First-principles data

r2SCAN+rVV10 predicts that a surface Zn atom (bonded to 3 O, and to N of the adsorbate; 1.2 Å below the adsorbate-free surface's top heavy atom) beside the adsorbed product of the step O-Ga(NMe2)2* + H2O → O-Ga(NMe2)(OH)* + HNMe2 (earlier: Ga(NMe2)3 monomer binds at O-H and loses NMe2 as HNMe2) on hydroxylated wurtzite ZnO(0001) (5.6 bridging OH/nm²) (surface coverage 0.92 nm⁻²) (remark: the slab has an unscreened polarization field; the product may have lower forms) has a shortest bond length Zn-O of 1.96 Å, a longest bond length Zn-O of 2.04 Å and a bond length Zn-N (to the adsorbate) of 2.03 Å.